Simulation summary

Cs₂Te₃ (space group Immm, no. 71)
functional: HSE06
calculated min. direct gap: 1.28 eV
calculated E_gap with SO coupling: 1.18 eV
volumetric mass density: 4.87 g/cm^3
E_hull (compound itself excluded from the hull): 26 meV per atom